First-principles data

Crystal & System & Method & Remark & Quadrupole coupling C_Q of ¹⁷O [MHz] \\
\hline
amorphous-phase InGaZnO$_4$ & O atom (bonded to 1 In, 2 Ga and 1 Zn at 1.97 to 2.20 Å), defect-free, quenched sample 3 & r2SCAN with semicore states & such values missed their lab check; a learned potential made the glass & 1.93 \\